Calculated properties

With r2SCAN molecular dynamics, we obtain for the recoil ejection of Cl from the surface of HfO2(-111) (monoclinic), bare slab with 0.8 HCl per nm² added (PKA: outermost Cl with 3 Cl–Hf bonds to the surface, E_PKA = 6.194 eV, direction: outward normal, cell: 1.31 nm², temperature: 0 K, one trajectory) a pull-back force on Cl at 8.8 fs of 1.68 eV/Å, a pull-back force on Cl at 19.3 fs of 1.63 eV/Å, a pull-back force on Cl at 29.8 fs of 1.27 eV/Å, a pull-back force on Cl at 40.3 fs of 0.97 eV/Å and a pull-back force on Cl at 52.3 fs of 0.75 eV/Å. With r2SCAN molecular dynamics, we obtain for the recoil ejection of Cl from the surface of initially clean Cu(110) with 11.2 Cl atoms added per nm² (PKA: outermost Cl with 2 Cl–Cu bonds to the surface, E_PKA = 4.817 eV, direction: outward normal, cell: 0.72 nm², temperature: 0 K, one trajectory) a pull-back force on Cl at 103.72 fs of 0.28 eV/Å.